Q: What does r2SCAN+rVV10//rev-vdW-DF2 give for Al(EtCp)Cl adsorbed on Al/Ru-terminated RuAl(110) (remark: the same calculation in rev-vdW-DF2 missed its lab check; an adsorbate's ring lies on the surface, and has nearly left its metal; some starts fell apart, so it may be short-lived; the slab's lower magnetic state isn't used)?
A: The formation energy referenced to solid Al and gas-phase CH₄, HCl and H₂ is 3.51 eV.

Task: estimate the rev-vdW-DF2 result for CNH adsorbed on Al-terminated NiAl(100) (remark: this method missed its lab check).
Answer: formation energy referenced to gas-phase CH₄, NH₃ and H₂ 0.88 eV

Q: What does optB88-vdW//rev-vdW-DF2 give for CH3CHI adsorbed on Ir(111) precovered with 7.8 Cl per nm² (1.03 nm² cell) (remark: the same calculation in rev-vdW-DF2 missed its lab check on clean surfaces; the search may have missed a lower arrangement of the layer)?
A: The formation energy referenced to gas-phase CH₄, HI and H₂ is 1.60 eV.

Task: estimate the optB88-vdW//rev-vdW-DF2 result for SiH₃SiH₂ adsorbed on (100)-oriented, Co/Si-terminated CoSi after prior adsorption of 4.3 PF₃ per nm² (1.17 nm² cell) (remark: the same calculation in rev-vdW-DF2 missed its lab check on clean surfaces).
Answer: ΔE_form (ref. SiH₄(g) and H₂(g)) -0.62 eV and adsorption energy relative to that on the clean surface (positive = destabilized) 1.50 eV